Calculated properties

At the PBEsol level, Ga-doped wurtzite Zn0.67Mg0.33O with Ga on 12.5% of cation sites and charge-compensating vacancies on 6.25% of cation sites (stress-free, one quasi-random Zn23Mg16Ga6O48 cell) (remark: the same calculation in r2SCAN+rVV10 missed its lab check) shows an ion-clamped dielectric constant perpendicular to c of 3.89 and an extraordinary component of the high-frequency dielectric tensor, E ∥ c of 3.97.
According to r2SCAN+rVV10, wurtzite AlN with Hf on 18.8% of the cation sites and compensating vacancies on 6.25% of the cation sites (stress-free, one quasi-random Al36Hf9N48 cell) (remark: this method missed its lab check) has an ion-clamped dielectric constant perpendicular to c of 4.79 and an extraordinary component of the high-frequency dielectric tensor, E ∥ c of 5.05.